CoLiSe2 [R-3m] | GGA-PBEsol | lowest optical phonon frequency at Γ (imaginary shown as negative): 157.9 cm-1